Simulation summary

We ran GGA-PBE on the (11-20) surface of ferroelectric LiNbO3 [R3c] (7.6 Å film) and found that its ionization energy is 7.25 eV.
When the (111) face of antifluorite Li2O (13.2 Å thick film) is calculated with HSE06@PBE, the ionization energy is 5.21 eV.
We ran GGA-PBE on the (10-10) face of hexagonal ZnTe [P6_3mc] (14.8 Å thick film) and found that its ionization energy is 5.19 eV. Measurements on ZnTe (phase not stated) find an ionisation energy of 5.76 eV (photothreshold).
We ran GGA-PBE on the (010) surface of TlAlPAs [Pm] (18.7 Å film) and found that its ionization energy is 4.98 eV.
When a freestanding sheet of gallium sulfide GaS is calculated with GGA-PBEsol, the ionization energy is 6.26 eV.
When the (11-20) surface of InAlO3 [R3c] (10.3 Å film) is calculated with DFT-LDA, the ionization energy is 6.97 eV.
We ran r²SCAN on the (100) face of cesium silver sulfide CsAg3S2 [C2/m] (14.6 Å thick film) and found that its ionization energy is 4.04 eV.
We ran GGA-PBEsol on the (100) face of indium aluminum arsenide In4AlAs5 [I-4m2] (6.4 Å thick film) and found that its ionization energy is 4.95 eV.
When a freestanding sheet of Cu2Te4BrCl is calculated with PBE+D3, the ionization energy is 5.08 eV.
We ran HSE on the (001) face of nickel niobium oxide NiNbO4 [P2/c] (7.5 Å thick film) (remark: doubtful: this k-mesh is coarse for a metal) and found that its ionization energy is 8.26 eV.
We ran r²SCAN on the (001) face of GeSnO4 [P2_1/c] (5.1 Å thick film) and found that its ionization energy is 7.63 eV.
When the (010) face of Li4SiGeO6 [Cm] (4.7 Å thick film) is calculated with HSE06@PBE, the ionization energy is 7.23 eV.